First-principles data

AgTaO₃ [R3c, rhombohedral] by r2SCAN => in-plane (ab) electron effective mass 0.53 m₀, c-axis electron effective mass 0.48 m₀
YNiAl₄ [Cmcm, orthorhombic] by r2SCAN => minimum Ni–Al interatomic distance 2.29 Å, shortest Al–Al bond length 2.59 Å, minimum Y–Al interatomic distance 2.99 Å
Ba₈PdZn₂ [C2/m, monoclinic] by r2SCAN => net magnetic moment μ 0.00 μ_B/atom
Hf₃CrNi₁₂ [P4/mmm, tetragonal] by r2SCAN => DOS at the Fermi level (SOC included) 0.48 per eV per atom, cohesive energy E_c including the spin-orbit interaction 5.11 eV per atom
ZrTaSe₄ [C2/m, monoclinic] by r2SCAN+rVV10 => Zr-site V_zz -4.52 ×10²¹ V/m², asymmetry parameter η of the Zr EFG tensor 0.34, magnitude of e²qQ/h at the Zr site 19.2 MHz, max. NQR freq. (Zr) 5.65 MHz, Ta-site V_zz -14.5 ×10²¹ V/m², asymmetry parameter η of the Ta EFG tensor 0.41
IBr [Cmcm] by r2SCAN+rVV10 => minimum I–Br interatomic distance 2.72 Å
Hf₂ZrCo₃ [Cmmm, orthorhombic] by r2SCAN => Fermi-level DOS projected onto Hf 5d orbitals (per eV per Hf atom) 0.48, Fermi-level DOS projected onto Zr 4d orbitals (per eV per Zr atom) 0.62, Fermi-level DOS projected onto Co 3d orbitals (per eV per Co atom) 0.16
YNb₄S₈ [P6₃/mmc, hexagonal] by r2SCAN => Y-site V_zz -9.22 ×10²¹ V/m², asymmetry parameter η of the Y EFG tensor 0.00
CsZn₂CrI₈ [R3̄, rhombohedral] by r2SCAN+U+rVV10 => calculated VBM–CBM gap 0.83 eV
Ti₅Ge₂Sb [I4/mcm, tetragonal], 121Sb Mössbauer spectroscopy by r2SCAN => chemical isomer shift of antimony with respect to InSb 2.45 mm/s, nuclear quadrupole coupling constant of antimony -2.79 mm/s, Sb-site V_zz 6.37 ×10²¹ V/m², asymmetry parameter η of the Sb EFG tensor 0.00
Sc2RhPd [Fm-3m] by r2SCAN => reflectance dip wavelength 450 nm, R_min at the reflectivity dip 28 %
TiIr [Cmmm, orthorhombic] by r2SCAN => enthalpy of formation -0.96 eV per atom
KV₅Se₈ [Cm, monoclinic] by r2SCAN => B/G 1.74, P-wave velocity V_P 4.35 km s⁻¹, transverse speed of sound 2.48 km s⁻¹, Debye-averaged speed of sound 2.76 km s⁻¹, Debye temperature T_D 296 K, κ_min 0.67 W m⁻¹ K⁻¹
Ba₄Mn₃AmO₁₂ [R3̄m, rhombohedral] by r2SCAN+U => Mn spin moment magnitude (with SOC) 2.58 μB, Am spin moment magnitude (with SOC) 4.24 μB
TaNi₄Ag [F4̄3m, cubic] by r2SCAN => average volume of tantalum atoms by Bader partitioning 13.6 Å^3, average volume of nickel atoms by Bader partitioning 11.3 Å^3, average volume of silver atoms by Bader partitioning 15.3 Å^3
LiAc₃Cr₂O₉ [C2, monoclinic] by r2SCAN+U => electron effective mass m_n* (density of states) 18 m₀, electron effective density of states (Nc) at 300 K 1.8e+21 cm^-3, spacing of the two lowest conduction bands in the spin channel of the CBM 0.00 eV, hole mass 7.2 m₀, density of states effective mass of holes 12 m₀, effective DOS N_v (T = 300 K) 1e+21 cm^-3